Calculated properties

| crystal | symmetry | system | method | remark | result |
|---|---|---|---|---|---|
| BiLuO₃ | C2/c, #15 | (111) surface plane, a half layer of O termination above Bi | r2SCAN meta-GGA | - | energy of occupied surface states above the valence band maximum 0.13 eV; half the trace of the surface stress tensor (tensile positive) 0.5 N/m |
| InF₃ (indium(III) fluoride) | R-3c, #167 | interstitial In (Inᵢ) | r²SCAN with HSE06 band edges | further charges may be stable | emission FWHM at 300 K for hole capture in charge state +2 0.72 eV |
| zinc-blende GeSi | - | Ni atom occupying a Si lattice site (NiSi) | r²SCAN with HSE06 band edges | further charges may be stable | E_ZPL (hole capture, initial charge -1) 0.59 eV; relaxation energy E_rel (hole capture, initial charge -1) 0.13 eV; mean phonon energy ħω for hole capture at q = -1 28 meV; Huang–Rhys factor (lower bound) for hole capture in the -1 charge state 4.8; classical barrier ΔE_b for non-radiative hole capture in the -1 charge state 0.40 eV; peak emission energy E_em for hole capture at charge -1 (if radiative) 0.46 eV |
| ZnCdTe₂ | P-4m2, #115 | Zn vacancy (VZn), defect formation energy minimized over growth conditions | r²SCAN+rVV10 with HSE06 band edges | - | E_form (E_F at midgap) 0.65 eV |